Simulation summary

[ωB97M-V/SMD//B3LYP-D4 with 12 explicit outer waters] aqueous [FeCl4]⁻, tetrahedral, sextet: total charge on the outer waters from IAO population analysis = -0.12 e
[ωB97M-V/SMD//B3LYP-D4 with 12 explicit outer waters] [Pb(C6H4N3)(H2O)4]⁺ in aqueous solution, square pyramidal, singlet, ligand bound by 1 ring N; ligand, in any protonation state: benzotriazole (remark: a structure keeps a stray imaginary mode): total charge on the outer waters from IAO population analysis = 0.11 e
[ωB97M-V/SMD//B3LYP-D4 with 12 explicit outer waters] Mo(NO3)(H2O)5²⁺ (aq), octahedral, quartet, ligand bound by 1 O; ligand, in any protonation state: nitrate: total charge on the outer waters from IAO population analysis = 0.78 e
[ωB97M-V/SMD//B3LYP-D4 with 12 explicit outer waters] [Sn(SO4)(OH)2(H2O)3] dissolved in water, octahedral, singlet, ligand bound by 1 sulfuryl O; ligand, in any protonation state: sulfate: total charge on the outer waters from IAO population analysis = 0.14 e
[ωB97M-V/SMD//B3LYP-D4 with 12 explicit outer waters] [Co(C2H2N3)(H2O)5]⁺ in aqueous solution, octahedral, quartet, ligand bound by 1 ring N; ligand, in any protonation state: 1,2,4-triazole: total charge on the outer waters from IAO population analysis = 0.19 e
[ωB97M-V/SMD//B3LYP-D4 with 12 explicit outer waters] [Ca(H2PO4)(H2O)7]⁺ in aqueous solution, dodecahedral, singlet, ligand bound by 1 phosphoryl O, protonated at phosphoryl O ×2; ligand, in any protonation state: phosphate: total charge on the outer waters from IAO population analysis = 0.32 e
[ωB97M-V/SMD//B3LYP-D4 with 12 explicit outer waters] aqueous [NiF4(H2O)2]²⁻ ion, octahedrally coordinated, triplet spin state (remark: a species may have a lower form): total charge on the outer waters from IAO population analysis = -0.53 e
[ωB97M-V/SMD//B3LYP-D4 with 12 explicit outer waters] aqueous [AsO3(HO2)]²⁻ ion, tetrahedral, singlet, ligand bound by 1 O, protonated at O; ligand, in any protonation state: peroxide: total charge on the outer waters from IAO population analysis = -0.60 e
[ωB97M-V/SMD//B3LYP-D4 with 12 explicit outer waters] [Co(H2PO2)(H2O)5]⁺ in aqueous solution, octahedral, quartet, ligand bound by 1 O; ligand, in any protonation state: hypophosphite: total charge on the outer waters from IAO population analysis = 0.25 e
[ωB97M-V/SMD//B3LYP-D4 with 12 explicit outer waters] [Cu(C6H5O)(H2O)5]⁺ in aqueous solution, octahedral, doublet, ligand bound by 1 phenolic O; ligand, in any protonation state: phenolate: total charge on the outer waters from IAO population analysis = 0.31 e
[ωB97M-V/SMD//B3LYP-D4 with 12 explicit outer waters] aqueous [HfF(OH)5]²⁻ ion, geometry: octahedral, multiplicity: 1: total charge on the outer waters from IAO population analysis = -0.76 e
[ωB97M-V/SMD//B3LYP-D4 with 12 explicit outer waters] [Mn(C6H4O2)(H2O)4] dissolved in water, octahedral, sextet, ligand bound by 2 phenolic O; ligand, in any protonation state: catecholate: total charge on the outer waters from IAO population analysis = 0.02 e
[ωB97M-V/SMD//B3LYP-D4 with 12 explicit outer waters] [Ru(HO2)(OH)3(H2O)2] dissolved in water, octahedral, triplet, ligand bound by 1 O, protonated at O; ligand, in any protonation state: peroxide: total charge on the outer waters from IAO population analysis = 0.08 e
[ωB97M-V/SMD//B3LYP-D4 with 12 explicit outer waters] [VF2(H2O)4] dissolved in water, octahedral quartet, three unpaired electrons: total charge on the outer waters from IAO population analysis = 0.05 e
[ωB97M-V/SMD//B3LYP-D4 with 12 explicit outer waters] [MoO2(C2H3O2)(OH)(H2O)2] dissolved in water, octahedral, singlet, ligand bound by 1 carboxyl O; ligand, in any protonation state: acetate: total charge on the outer waters from IAO population analysis = 0.23 e
[ωB97M-V/SMD//B3LYP-D4 with 12 explicit outer waters] [Cu(NH3)3(H2O)]⁺ in aqueous solution, four-coordinate tetrahedral, total spin 0: total charge on the outer waters from IAO population analysis = 0.09 e
[ωB97M-V/SMD//B3LYP-D4 with 12 explicit outer waters] [MoO2(C2H4NO2)(C2H5NO2)(OH)] dissolved in water, octahedral, singlet, ligand bound by 1 amine N and 2 carboxyl O, protonated at amine N; ligand, in any protonation state: glycinate: total charge on the outer waters from IAO population analysis = -0.09 e
[ωB97M-V/SMD//B3LYP-D4 with 12 explicit outer waters] [AsCl4]⁻(aq), four-coordinate seesaw, total spin 0 (remark: a species often fell apart among outer waters): total charge on the outer waters from IAO population analysis = -0.23 e
[ωB97M-V/SMD//B3LYP-D4 with 12 explicit outer waters] aqueous [CrCl5(H2O)]²⁻, octahedral, quartet: total charge on the outer waters from IAO population analysis = -0.30 e
[ωB97M-V/SMD//B3LYP-D4 with 12 explicit outer waters] [Ti(C6H8N3O2)(OH)3] dissolved in water, octahedral, singlet, ligand bound by 1 amine N, 1 carboxyl O and 1 ring N, protonated at ring N; ligand, in any protonation state: L-histidinate: total charge on the outer waters from IAO population analysis = -0.19 e
[ωB97M-V/SMD//B3LYP-D4 with 12 explicit outer waters] [Ru(C2H3N3)(H2O)5]³⁺ complex in water, octahedral, doublet, ligand bound by 1 ring N, protonated at ring N; ligand, in any protonation state: 1,2,4-triazole: total charge on the outer waters from IAO population analysis = 0.84 e
[ωB97M-V/SMD//B3LYP-D4 with 12 explicit outer waters] [Ru(C3H3NS)(H2O)5]³⁺ complex in water, octahedral, doublet, ligand bound by 1 ring N; ligand, in any protonation state: thiazole: total charge on the outer waters from IAO population analysis = 0.93 e
[ωB97M-V/SMD//B3LYP-D4 with 12 explicit outer waters] aqueous [Sc(C2O4)(H2O)5]⁺, capped trigonal prismatic, singlet, ligand bound by 2 carboxyl O; ligand, in any protonation state: oxalate: total charge on the outer waters from IAO population analysis = 0.50 e
[ωB97M-V/SMD//B3LYP-D4 with 12 explicit outer waters] aqueous [FeF3(OH)(H2O)2]²⁻ ion, high-spin octahedral, S = 2: total charge on the outer waters from IAO population analysis = -0.61 e